{"formula": "aluminum-doped zinc-blende SiC (N_Al = 10^18.05 cm⁻³, T_growth = 1600 °C, anion share = 1)", "xc": "VASP (PBEsol with hybrid band edges)", "remark": "in holes, at the solubility limit", "log10 of the doping limit per cm³": 19.35}
{"formula": "Ta₂In₂C", "sg": "P3̄m1, trigonal", "case": "(0001) face", "xc": "DFT (r2SCAN)", "surface energy [J/m2]": 0.44}
{"formula": "LiIrBi", "sg": "P4/nmm, tetragonal", "case": "(0 0 1) face", "xc": "r²SCAN+rVV10", "surface energy [J/m2]": 0.40}
{"formula": "claudetite II (As₂O₃)", "xc": "DD-r²SCANH with spin-orbit coupling", "excess of the least direct gap over the band gap by DD-r2SCANH [eV]": 0.24}